TiCoIrAl (space group P4$_2$22), in the unit cell of TiCoNiAl / MACE-MPA-0 (machine-learned potential) / shear modulus (VRH average) 86.87 GPa / VRH-averaged elastic modulus E 237.0 GPa / elastic stiffness coefficient c$_{11}$ 352.9 GPa / elastic stiffness coefficient c$_{12}$ 259.0 GPa / elastic stiffness coefficient c$_{13}$ 260.7 GPa / elastic stiffness coefficient c$_{33}$ 352.6 GPa
Y$_4$Ta$_2$O$_{11}$ (space group P$\bar{1}$) / SevenNet-0 (machine-learned potential) / lowest Γ-point phonon frequency excluding acoustic modes (imaginary reported as negative) 69.36 1/cm
Cd2ZnTe3 (space group Immm) / r2SCAN+rVV10 / near-Fermi-level density of states (DOS, window half-width ≈ 0.2 eV) 0.429 states/eV per atom
WSnSe$_4$ (space group Cm) / rVV10 / V/N 25.0 Å³ per atom
Cu$_2$CdGeTe$_4$ (space group I$\bar{4}$2m), +2% [001] uniaxial strain / PET-OMat-S (machine-learned potential) / V/N 29.6 Å³ per atom
UBi$_2$ (space group Pnma) / PBEsol+SOC / total magnetic moment per atom 0.61 μ_B/atom
TiMoAlC (space group P$\bar{3}$m1) / DFT (LDA) / V/N 13.1 Å³ per atom
SrFe$_2$Se$_6$ (space group P$\bar{3}$1m) / DFT (r2SCAN) (remark: doubtful: the cells may be in different spin or electronic states, so their differences needn't come from the stated change) / enthalpy of formation -0.54 eV/atom